First-principles data

Within r2SCAN, LaFe4Sb12 (Im-3) is found to have an electronic density of states near the Fermi level (within about 0.4 eV) of 0.262 states/eV per atom, a spin polarization near the Fermi level of -78.22 % and a maximum atom-resolved spin moment of 0.484 μ_B.
Within revPBE, CrN (#139) (remark: doubtful) is found to have an electronic density of states near the Fermi level (within about 0.4 eV) of 0.516 states/eV per atom.
Within PBEsol, ordered Ta0.5Nb0.5N (#174) is found to have an electronic density of states near the Fermi level (within about 0.4 eV) of 0.118 states/eV per atom.
rock-salt YSb was studied in r2SCAN, where its electronic density of states near the Fermi level (within about 0.4 eV) equals 0.114 states/eV per atom.
Within PBE, Fe8Co7Ni (#123) (at 9 gigapascals) (remark: doubtful) is found to have an electronic density of states near the Fermi level (within about 0.4 eV) of 0.828 states/eV per atom and a spin polarization near the Fermi level of -59.23 %.
ReMoO6 (Cmmm) was studied in r2SCAN (remark: doubtful), where its electronic density of states near the Fermi level (within about 0.4 eV) equals 0.215 states/eV per atom.
Mo3P (#121) (-0.8% uniaxial strain parallel to [100]) was studied in PBEsol, where its electronic density of states near the Fermi level (within about 0.4 eV) equals 0.683 states/eV per atom, its strain-induced change in total energy equals 0.762 meV atom⁻¹ and its uniaxial tensile stress (negative in compression) equals -2.114 GPa.
ordered Sr0.5Ca0.5Pt5 (#191) was studied in PBE, where its electronic density of states near the Fermi level (within about 0.4 eV) equals 0.711 states/eV per atom.